Q: What does PBE give for ordered W<sub>0.75</sub>Mo<sub>0.25</sub>O<sub>3</sub> (R-3, No. 148)?
A: The single-crystal elastic constant C33 is 261.6 GPa, the single-crystal elastic constant C44 is 181.8 GPa, the ν (Hill average) is 0.227, the aggregate compressional wave velocity V<sub>P</sub> is 7.247 km s⁻¹, the transverse wave speed c<sub>T</sub> in a polycrystalline solid is 4.305 km s⁻¹ and the Debye temperature Θ<sub>D</sub> from the average sound velocity is 588.1 K.

Q: What does PBE give for Pb<sub>3</sub>Zr<sub>2</sub>TiO<sub>9</sub> (Cm, No. 8) (+2.25% axial strain along [001] at fixed cross-section)?
A: The average nearest-neighbour interatomic distance is 2.076 Å, the distance from zirconium to the closest atom in its first coordination shell is 2.016 Å and the maximum first-shell Zr–neighbour separation r<sub>max</sub> is 2.294 Å.